We ran r2SCAN on Y(SeO4)F in C2/m and found that its number of electrons in occupied 4d states per Y atom is 1.0, its band center ε_4d − E_VBM of occupied Y states is -2.94 eV, its number of electrons in occupied 4p states per Se atom is 1.4, its band center ε_4p − E_VBM of occupied Se states is -5.25 eV, its number of electrons in occupied 2p states per O atom is 4.9 and its band center ε_2p − E_VBM of occupied O states is -2.00 eV.

When LaNiPdSbAs in P4/nmm is calculated with r2SCAN, the number of electrons in occupied 4d states per Pd atom is 9.3, the DOS-weighted average of E − E_F over occupied Pd 4d states is -3.25 eV, the number of electrons in occupied 5s states per Sb atom is 1.5, the DOS-weighted average of E − E_F over occupied Sb 5s states is -10.14 eV, the number of electrons in occupied 5p states per Sb atom is 3.5 and the DOS-weighted average of E − E_F over occupied Sb 5p states is -3.50 eV.